Cu₂HgSiSeTe₃ (space group Cm), (010) face, film 8.5 angstroms in thickness by HSEsol (remark: doubtful: the cells may differ in a second way, such as a distortion that only some of them made, so their differences needn't come from the stated change) → computed electronic band gap 1.6 eV